Calculated properties

formula  symmetry  theory  remark  formation energy per atom [eV/atom]  measured
LiCu₂F₆  P321  r2SCAN  -  -2.05  -
Zn₂HfSe₄  I4̄2m  LDA  doubtful: it includes the strain energy of another functional's geometry  -0.73  -
TaMoN2  P-6m2  optB88-vdW  -  -0.96  -
CaFeIrGe₂  C2  r2SCAN  -  -0.50  -
Ga3AlPBi3  Pmm2  HSE06  -  -0.10  -
Zr4C2NO  R-3m  PBEsol  -  -1.70  -
Ta₂NbIr₃In₃  Amm2  SCAN  doubtful: it includes the strain energy of another functional's geometry  -0.34  -
Sr₂NiPdS₄  C2/m  PET-OMat-S (machine-learned potential)  -  -1.18  -
silver(I) dicyanamide  Cmcm  HSE06+D3(BJ)  doubtful: it includes the strain energy of another functional's geometry  0.45  -
ZnSnO₂  Pmmn  PBEsol  -  -1.12  -
SnPtO₄  P2/m  MS-B86bl  -  -0.91  -
Y₄CGa₂  I4/mmm  r2SCAN+D3(BJ)-ATM  -  -0.59  -
1T-stannic selenide  -  r2SCAN+D3(BJ)  -  -0.44  formation enthalpy = -124.7 kJ/mol (298 K)
NiAgPd₃Al  P6̄m2  r2SCAN  -  -0.21  -
β-cristobalite silicon(IV) oxide  Fd3̄m  PBEsol  -  -2.75  formation enthalpy = -906 kJ/mol (β cristobalite, 298 K)
Y₂Sc₂InN₅  C2  AM05  -  -1.38  -
Cu₂SnSiP₄  Ama2  r2SCAN  -  -0.10  -
AgAu₂PSe₄  I4̄2m  MS2  doubtful: it includes the strain energy of another functional's geometry  0.12  -
CuGa₂Te₄  Aem2  r2SCAN  -  -0.30  -
CoAg4Cu5  P3m1  r2SCAN  -  0.17  -
InGaBi2  C2/m  r2SCAN  -  0.07  -
FeCoNi₄Zn₂C₂  I4/mmm  rMS-RPBEl  -  0.02  -
IrTa₂Ge₂  C2/m  PBEsol  -  -0.28  -
SrMg₂Ag  Cmcm  LDA  doubtful: it includes the strain energy of another functional's geometry  -0.22  -
InTlF₆  R3̄  revTPSS  doubtful: it includes the strain energy of another functional's geometry  -2.09  -
Mg2Cd3AuCu2  C222  MS-B86bl  doubtful: it includes the strain energy of another functional's geometry  -0.13  -
WInO₄  Cmmm  HSE06  doubtful: it includes the strain energy of another functional's geometry  -1.80  -
Zr₄AlSiC₂  P6̄m2  SevenNet-l3i5 (machine-learned potential)  -  -0.75  -
RhIn  C2/m  RPA@r2SCAN  -  -0.38  -
WPtS₃Se  P3m1  vdW-DF3-opt2  -  -0.47  -
Sc₂Cd  I4/mmm  RPA@r2SCAN  -  -0.19  -
PdSiS₂Se  C2/m  OFR2  doubtful: it includes the strain energy of another functional's geometry  -0.54  -